Simulation summary

Mg₅In(100) surface (Amm2, #38), 4.8 Å film by r²SCAN+SOC -> calculated bandgap 0.00 eV
Nb₅WC₃N₃ (P3m1, #156), neutral C monovacancy (V_{C}) (site 1 of 3), 48-atom cell by HSE06 -> average DOS within approximately ±0.4 eV of the Fermi level 0.271 states/eV per atom
In₂Te₃ (P1, #1), In-site Al (Al_{In}) (4-fold site), 1 in 14 by rMS-RPBEl (remark: doubtful: it includes the strain energy of another functional's geometry) -> energy of substitution -0.41 eV
Ca2PdCuAl4 (Amm2), (010) surface, 8.3 Å film by vdW-DF2 -> work function φ 4.08 eV